r2SCAN+rVV10 run on UOBr2 (Cm, no. 8) finished: magnetisation = 0.25 T
r²SCAN run on L12 CoPt3 finished: magnetisation = 0.62 T, spin polarisation at Fermi level = -8 % [lab value: saturation magnetisation 0.377 T]
r2SCAN+U+rVV10 run on MnIBr4 (C2/c) finished: magnetisation = 0.24 T, spin polarisation at Fermi level = 99 %
r2SCAN+U run on MgNi4O5(O2)2 (P2/c) finished: magnetisation = 0.53 T
r²SCAN run on MgNi2O4 (I41/amd, no. 141) finished: magnetisation = 0.34 T, spin polarisation at Fermi level = 100 %
r²SCAN run on quadruple perovskite YCu3Mn4O12 finished: magnetisation = 0.62 T, spin polarisation at Fermi level = 100 % [lab value: saturation moment per atom 0.47 μB (distorted perovskite, NaMn7O12 type, 4.2 K, magnetisation isotherms)]
r2SCAN+rVV10 run on C10H16Cl4CuN2 (P1) finished: magnetisation = 0.033 T
r2SCAN+rVV10 run on Ce2NiSiI2 (P3m1, no. 156) finished: magnetisation = 0.13 T
r²SCAN run on Ruddlesden–Popper La4Co3O10 (P21/c, no. 14) finished: magnetisation = 0.28 T, spin polarisation at Fermi level = 100 %
r2SCAN+rVV10 run on CrPSe3 (P21/m, no. 11) finished: magnetisation = 0.31 T
r²SCAN run on MnS2 (Pnnm) finished: magnetisation = 0.67 T, spin polarisation at Fermi level = 93 %
r2SCAN+rVV10 run on BaSrZn2 (R3m, no. 160) finished: magnetisation = 0.010 T, spin polarisation at Fermi level = 40 %